compound; system; theory; remark; result
(101) surface of α-cristobalite SiO₂ with 4.9 Q³ silanols per nm²; "reaction O-Sn(NMe2)3* + H2S → O-Sn(NMe2)2(SH)* + HNMe2 (co-reactant's ligand exchange; following O-H* + Sn(NMe2)4 → O-Sn(NMe2)3* + HNMe2; the grafted Sn is bonded to one O of the surface), cell area 1.63 nm²"; HSE06-D3(BJ)//r²SCAN+rVV10 with a ωB97M-V cluster correction; r2SCAN+rVV10 missed its lab check on barriers; "activation barrier (from an intermediate) 0.25 eV; transition-state energy (relative to the separated reactants) -0.29 eV; reverse barrier (largest rise from a minimum to a saddle) 0.36 eV; overall barrier (largest rise from any state to a later one, desorption included) 0.25 eV"
YF3(010); ligand transfer F* + Sn(acac)2 → acac* + SnF(acac), which hands acac to a top Y atom (originally bonded to 8 F), 1.66 nm² cell; rev-vdW-DF2//r²SCAN+rVV10; "r2SCAN+rVV10 missed its lab check on barriers; a lower path may exist"; "activation barrier (from an intermediate) 0.38 eV; transition-state energy (relative to the separated reactants) -0.77 eV; reverse barrier (from the adsorbed products) 0.38 eV"